First-principles data

With DFT (LDA), we obtain for Mo2WTaSi8 (Pmmm, No. 47) (remark: doubtful: it includes the strain energy of another functional's geometry) an E_form of -0.52 eV per atom.

Calculations on NbB3 (R-3m) with r2SCAN+SOC yield an E_form of -0.43 eV per atom.

Calculations on Al5N4As (I-4m2) with DFT (LDA) (remark: doubtful: it includes the strain energy of another functional's geometry) yield an E_form of -1.40 eV per atom.

With DFT-PBEsol, we obtain for ordered PbZr0.5Ti0.5O3 (Pm, No. 6) an E_form of -2.39 eV per atom.

With r2SCAN+SOC, we obtain for ordered Hf0.5Zr2.5As4 (I-4, No. 82) an E_form of -1.05 eV per atom.

With WC, we obtain for ordered K0.25Rb0.75ClF (Amm2, No. 38) (remark: doubtful: it includes the strain energy of another functional's geometry) an E_form of -1.99 eV per atom.

With DFT-PBEsol, we obtain for InAgSSe (Cc, No. 9) an E_form of -0.40 eV per atom.

Calculations on FeCaSrBaO6 (F-43m, No. 216) with hybrid DFT (HSE06) yield an E_form of -2.04 eV per atom.

With PET-OMAD-S (machine-learned potential), we obtain for Ga3B2Bi5 (I-4m2) an E_form of 0.44 eV per atom.

Calculations on AlGaS3 (Cc, No. 9) with SevenNet-0 (machine-learned potential) yield an E_form of -0.86 eV per atom.

With MACE-MPA-0 (machine-learned potential), we obtain for HfPbO3 (Ima2, No. 46) an E_form of -2.67 eV per atom.

Calculations on PbRhTa (F-43m, No. 216) with PET-OMat-S (machine-learned potential) yield an E_form of -0.06 eV per atom.

Calculations on La3YO (Pm-3m) with DFT-PBEsol yield an E_form of -1.19 eV per atom.

Calculations on Mo3S3Se2Te (P3m1, No. 156) with HSE06+D3(BJ) (remark: doubtful: it includes the strain energy of another functional's geometry) yield an E_form of -0.73 eV per atom.

Calculations on ordered PtS0.5SeTe0.5 (P3m1, No. 156) with r2SCAN+rVV10 yield an E_form of -0.41 eV per atom.

With r2SCAN+D3(BJ)-ATM, we obtain for CdSrSSe (R3m, No. 160) an E_form of -1.56 eV per atom.